First-principles data

At the HSE level, ordered MgSn0.5Ge0.5O3 in No. 12 shows a mean distance from Ge to its 6 nearest neighbours of 1.921 Å and a mean distance from Sn to its 6 nearest neighbours of 2.056 Å.
According to r2SCAN+SOC, a (010)-oriented surface of Pt-Ag-Zn compound Pt5AgZn6 in No. 65 (film thickness 6.0 Å) (remark: doubtful) has a work function of 4.8 eV.
At the r²SCAN level, In substituting for Hg (site 1 of 3) in Hg5O4Br2 in Ibam (1 in 20) shows a calculated widest gap near the Fermi level of 0.243 eV and a calculated gap between filled and empty levels of 0.000 eV.
According to r²SCAN, Ir at the In position (Ir_{In}) in indium gallium zinc oxide InGaZnO4 in No. 160 (1-in-7 replacement) has a substitution energy of 3.2 eV.
At the GGA-PBEsol level, a neutral H interstitial (H_{i}) in V-Mo compound VMo2 in No. 139 (simulation box of 27 atoms) shows a density of states within about 0.4 eV of the Fermi level of 0.556 states/eV per atom.
According to WC, a (11-20)-oriented surface of V4AuAsN2 in No. 187 (film thickness 4.5 Å) has a density of states within about 0.2 eV of the Fermi level of 0.899 states/eV per atom.
At the r2SCAN+D3(BJ)-ATM level, a (100)-oriented surface of rubidium silver indium chloride RbAgInCl6 in No. 5 (film thickness 3.5 Å) shows a calculated band gap of 0.0 eV.
At the GGA-PBEsol level, P at the S position (P_{S}) (site 2 of 3) in Cd6S5Se in No. 21 (1-in-10 replacement) (remark: doubtful) shows a net spin moment of the cell of 0.260 μB and a largest spin moment on one atom of 0.089 μB.
At the GGA-PBEsol level, TbIr2B2 in Fddd shows a formation energy of -0.7 eV per atom.
According to MACE-MPA-0+D3(BJ) (machine-learned potential), HfSnPtS6 in Cm has a formation energy of -0.9 eV per atom.
At the r²SCAN level, SnGe4Si in Pm shows a lattice constant a of 7.091 Å, a lattice constant b of 4.087 Å and a lattice constant c of 10.02 Å.
According to MACE-MPA-0 (machine-learned potential), the Ta-V-Fe compound Ta2VFe in No. 225 has a shear modulus (Hill average) of 68.67 GPa, a Young's modulus (Hill average) of 186.8 GPa, an elastic constant C11 of 344.5 GPa, an elastic constant C12 of 161.1 GPa, an elastic constant C44 of 56.50 GPa and a Poisson's ratio (Hill average) of 0.360.